Simulation summary

According to HSE06 hybrid DFT, the Cl-Zr pair (Cl(O)–Zr(Al)) in alpha-Al₂O₃ (charge +1, spin 1/2, about C1 symmetry, nucleus: Al with 5 O at 1.77 to 2.03 Å and 1 Cl at 2.13 Å, 4.09 Å from the atom with the most spin) (remark: the isotropic part lacks core polarization) has an a_iso(²⁷Al) of 30.6 MHz and a ²⁷Al anisotropic hyperfine constant b (A∥ = a + 2b) of 1.77 MHz.
According to DD-PBE0 on HSE06 geometries, the O-Zr pair (O(N)–Zr(Al)) in w-AlN (charge 0, spin 1, about Cs symmetry, nucleus: Al with 3 N at 1.88 to 1.93 Å and 1 O at 1.97 Å, 2.76 Å from the atom with the most spin) (remark: the ground state is unsure; the isotropic part lacks core polarization) has an a_iso(²⁷Al) of 26.2 MHz and a ²⁷Al anisotropic hyperfine constant b (A∥ = a + 2b) of 4.63 MHz.